Computed values

When the decomposition of surface-bound CF<sub>4</sub> to surface-bound CF<sub>3</sub> and fluorine adatom on Ru(0001) is calculated with r2SCAN+rVV10//rev-vdW-DF2 (remark: the same calculation in rev-vdW-DF2 missed its lab check), the activation barrier from the adsorbed reactant is 1.63 eV and the energy of the transition state relative to the gas-phase reactant is 1.40 eV.
We ran r2SCAN+rVV10//rev-vdW-DF2 on the dissociation of adsorbed Al(N(CH<sub>3</sub>)<sub>2</sub>) into Al* and N(CH<sub>3</sub>)<sub>2</sub>* on Mo(111) (remark: the same calculation in rev-vdW-DF2 missed its lab check) and found that its activation barrier from the adsorbed reactant is 0.49 eV.
When the decomposition of surface-bound AlF<sub>3</sub> to surface-bound AlF<sub>2</sub> and fluorine adatom on Rh(211) is calculated with r2SCAN+rVV10//rev-vdW-DF2 (remark: the same calculation in rev-vdW-DF2 missed its lab check; the slab's lower magnetic state isn't used), the activation barrier from the adsorbed reactant is 0.82 eV and the energy of the transition state relative to the gas-phase reactant is -1.41 eV.
We ran RPBE//rev-vdW-DF2 on TaBr<sub>4</sub>_ads → TaBr<sub>3</sub>_ads + Br_ads on aluminum-terminated Al<sub>3</sub>Ta(110) and found that its activation barrier from the adsorbed reactant is 0.30 eV.
When the reaction Al(CH3CH(CH2)CH3)2(Cp)* → Al(CH3CH(CH2)CH3)(Cp)* + CH3CH(CH2)CH3* on Al-terminated RuAl(100) is calculated with rev-vdW-DF2 (remark: this method missed its lab check), the activation barrier from the adsorbed reactant is 0.74 eV and the energy of the transition state relative to the gas-phase reactant is -1.10 eV.
When MoO<sub>2</sub>Br<sub>2</sub>* → MoO<sub>2</sub>Br* + Br* on O-precovered, Si-terminated tetragonal MoSi<sub>2</sub>(112) (12.1 O/nm²) (1.24 nm² cell) is calculated with optB88-vdW//rev-vdW-DF2 (remark: the same calculation in rev-vdW-DF2 missed its lab check on clean surfaces' barriers; the surface itself rearranges; the layer rearranges into a higher form than its reference, and a lower one may exist; it may split as it lands; the layer has a lower arrangement that the search missed; may include a further rebuilding of the surface), the activation barrier from the adsorbed reactant is 2.16 eV.
When the reaction HF* → F* + H* on Ir(211) is calculated with r2SCAN+rVV10//rev-vdW-DF2 (remark: the same calculation in rev-vdW-DF2 missed its lab check), the activation barrier from the adsorbed reactant is 0.32 eV and the energy of the transition state relative to the gas-phase reactant is -0.07 eV.
When C<sub>2</sub>H<sub>5</sub>_ad → CH<sub>3</sub>CH_ad + H_ad on IrSi (011) (Si-terminated, axes b < a < c) is calculated with rev-vdW-DF2 (remark: this method missed its lab check), the activation barrier from the adsorbed reactant is 1.03 eV.
We ran rev-vdW-DF2 on the dissociation of adsorbed CH<sub>3</sub>CH<sub>2</sub>CH<sub>2</sub>CH<sub>3</sub> into adsorbed CH<sub>3</sub>CH<sub>2</sub>CH<sub>2</sub>CH<sub>2</sub> and H on the Ni/Si-terminated NiSi(111) surface (remark: this method missed its lab check) and found that its activation barrier from the adsorbed reactant is 1.25 eV and its energy of the transition state relative to the gas-phase reactant is 0.82 eV.
When the dissociation of adsorbed SiH<sub>2</sub> into adsorbed SiH and adsorbed H on the Si-terminated (021) surface of C49-TiSi<sub>2</sub> (indexed with a < c < b) is calculated with RPBE//rev-vdW-DF2, the activation barrier from the adsorbed reactant is 0.17 eV.
We ran RPBE//rev-vdW-DF2 on the elementary step SiH<sub>3</sub>N(C(CH<sub>3</sub>)(NCH<sub>3</sub>))(CH<sub>3</sub>)* → SiH<sub>2</sub>N(C(CH<sub>3</sub>)(NCH<sub>3</sub>))(CH<sub>3</sub>)* + H* on CoSi(100) with mixed Co/Si termination (remark: it probably has a faster way to split) and found that its activation barrier from the adsorbed reactant is 0.06 eV and its energy of the transition state relative to the gas-phase reactant is -0.97 eV.
We ran RPBE//rev-vdW-DF2 on CH<sub>3</sub>C(N)NC(CH<sub>2</sub>)CH<sub>2</sub>* ⟶ CH<sub>2</sub>C(CH<sub>2</sub>)NC(CH<sub>2</sub>)N* + H* at the Ni-terminated (100) facet of δ-phase Ni<sub>2</sub>Si (lattice constants b < a < c) and found that its activation barrier from the adsorbed reactant is 1.52 eV.